Calculated properties

compound & case & theory & remark & C$_{44}$ [GPa] & C$_{55}$ [GPa] & C$_{66}$ [GPa] \\
\hline
polar o-HfO$_{2}$ with 6.25% of the cations replaced by Nd and 1.56% of the O sites left vacant as compensation & Hf$_{30}$Nd$_{2}$O$_{63}$ SQS (one configuration), (001) film, in-plane strain -2% biaxial, single domain, long axis labelled 1, polarization axis labelled 3 with its sense taken from the fluorite parent & PBEsol & not checked against measurements & 88 & 89 & 130 \\
polar o-HfO$_{2}$ with 6.25% of the cations replaced by Y and 1.56% of the O sites left vacant as compensation & Hf$_{30}$Y$_{2}$O$_{63}$ SQS (one configuration), (111) film, in-plane strain +2% biaxial, single domain, long axis labelled 1, polarization axis labelled 3 with its sense taken from the fluorite parent & LDA & not checked against measurements & 82 & 68 & 109 \\
Ce-doped polar orthorhombic ZrO$_{2}$ (Pca2₁) with Ce on 12.5% of cation sites & zero stress, single Zr$_{28}$Ce$_{4}$O$_{64}$ SQS, single domain, axis 1 ∥ long axis, axis 3 ∥ P (fluorite reference) & r2SCAN & not checked against measurements & 79 & 72 & 105 \\
polar o-HfO$_{2}$ with 12.5% of the cations replaced by Y and 3.12% of the O sites left vacant as compensation & zero stress, single Hf$_{28}$Y$_{4}$O$_{62}$ SQS, single domain, axis 1 ∥ long axis, axis 3 ∥ P (fluorite reference) & r2SCAN & not checked against measurements & 79 & 62 & 104 \\
polar o-HfO$_{2}$ with 3.12% of the cations replaced by Be and 1.56% of the O sites left vacant as compensation & Hf$_{31}$BeO$_{63}$ SQS (one configuration), (111) film, in-plane strain +2% biaxial, single domain, long axis labelled 1, polarization axis labelled 3 with its sense taken from the fluorite parent & r2SCAN & not checked against measurements & 83 & 49 & 96 \\
Al–Si co-doped polar o-phase ZrO$_{2}$ (Pca2_1) with Al on 6.25% and Si on 3.12% of cation sites, compensated by vacancies on 1.56% of O sites & zero stress, single Zr$_{29}$Al$_{2}$SiO$_{63}$ SQS, single domain, axis 1 ∥ long axis, axis 3 ∥ P (fluorite reference) & r2SCAN & not checked against measurements; the polar phase is strongly distorted & 70 & 37 & 66 \\
polar o-ZrO$_{2}$ with 6.25% of the cations replaced by La and 1.56% of the O sites left vacant as compensation & Zr$_{30}$La$_{2}$O$_{63}$ SQS (one configuration), (001) film, in-plane strain -3% biaxial, single domain, long axis labelled 1, polarization axis labelled 3 with its sense taken from the fluorite parent & PBEsol & not checked against measurements & 79 & 84 & 123 \\
polar o-Hf$_{0.5}$Zr$_{0.5}$O$_{2}$ with 6.25% of the cations replaced by Sc and 1.56% of the O sites left vacant as compensation & Hf$_{15}$Zr$_{15}$Sc$_{2}$O$_{63}$ SQS (one configuration), (111) film, in-plane strain +3% biaxial, single domain, long axis labelled 1, polarization axis labelled 3 with its sense taken from the fluorite parent & LDA & not checked against measurements & 70 & 48 & 87 \\
polar o-Hf$_{0.5}$Zr$_{0.5}$O$_{2}$ with 3.12% of the cations replaced by Sr and 1.56% of the O sites left vacant as compensation & Zr$_{16}$Hf$_{15}$SrO$_{63}$ SQS (one configuration), (001) film, in-plane strain +2% biaxial, single domain, long axis labelled 1, polarization axis labelled 3 with its sense taken from the fluorite parent & r2SCAN+rVV10 & not checked against measurements & 83 & 67 & 98 \\
La–Ge co-doped polar o-phase Hf$_{0.5}$Zr$_{0.5}$O$_{2}$ (Pca2_1) with La on 12.5% and Ge on 6.25% of cation sites, compensated by vacancies on 3.12% of O sites & zero stress, single Hf$_{13}$Zr$_{13}$La$_{4}$Ge$_{2}$O$_{62}$ SQS, single domain, axis 1 ∥ long axis, axis 3 ∥ P (fluorite reference) & r2SCAN & not checked against measurements & 54 & 46 & 79 \\
Ga–Sc co-doped polar o-phase Hf$_{0.5}$Zr$_{0.5}$O$_{2}$ (Pca2_1) with Ga on 6.25% and Sc on 6.25% of cation sites, compensated by vacancies on 3.12% of O sites & zero stress, single Hf$_{14}$Zr$_{14}$Ga$_{2}$Sc$_{2}$O$_{62}$ SQS, single domain, axis 1 ∥ long axis, axis 3 ∥ P (fluorite reference) & r2SCAN+rVV10 & not checked against measurements; a more distorted form of the stress-free polar phase is lower & 72 & 63 & 96 \\
polar orthorhombic (Pca21) HfO2 with Si on 3.12% of the cation sites and Sn on 3.12% of the cation sites & stress-free, one quasi-random Hf30SiSnO64 cell, single domain, axis 1 the long one and 3 along the polarization as counted from fluorite & HSE06 & not checked against measurements & 90 & 60 & 112 \\
Ba- and Nb-codoped o-ZrO$_{2}$ (Pca2₁), Ba at 3.12% and Nb at 6.25% of the cation sublattice & zero stress, single Zr$_{29}$Nb$_{2}$BaO$_{64}$ SQS, single domain, axis 1 ∥ long axis, axis 3 ∥ P (fluorite reference) & PBEsol & not checked against measurements & 76 & 78 & 111 \\
polar o-phase (Pca21) Hf$_{0.5}$Zr$_{0.5}$O$_{2}$ containing uncompensated O vacancies at a site concentration of 1.56% & Hf$_{16}$Zr$_{16}$O$_{63}$ SQS (one configuration), (001) film, in-plane strain -2% biaxial, single domain, long axis labelled 1, polarization axis labelled 3 with its sense taken from the fluorite parent & LDA & not checked against measurements & 93 & 107 & 154 \\
polar o-phase (Pca21) ZrO$_{2}$ containing uncompensated O vacancies at a site concentration of 1.56% & (111) layer strained +2% along both in-plane axes, Zr$_{32}$O$_{63}$ cell, single ferroelectric domain, long axis labeled 1, polarized along axis 3 relative to the fluorite structure & r2SCAN & not checked against measurements & 79 & 60 & 101 \\
Y- and Nb-codoped o-ZrO$_{2}$ (Pca2₁), Y at 6.25% and Nb at 6.25% of the cation sublattice & Zr$_{28}$Y$_{2}$Nb$_{2}$O$_{64}$ SQS (one configuration), (001) film, in-plane strain 0% biaxial, single domain, long axis labelled 1, polarization axis labelled 3 with its sense taken from the fluorite parent & LDA & not checked against measurements & 84 & 90 & 127 \\